First-principles data

compound & system & method & remark & thermodynamic charge transition level ε(+2/+1) referenced to the Si$_{0.75}$Ge$_{0.25}$ valence band maximum [eV] \\
\hline
interstitial Ge atom close to the interface of HfO$_2$/SiO$_2$ with Si$_{0.75}$Ge$_{0.25}$(001) pseudomorphically strained to Si & 1.4 Å into the amorphous SiO2 from interface 4, the lower (001) face of Si0.75Ge0.25 against SiO2, bonded to 3 O at charge +2, bonded to 1 H + 1 O + 2 Si at charge 0 & TASK & one site in one model; one charge is only metastable; its depth differs with its charge; the same calculation in HSE06 missed its lab check & -0.33 \\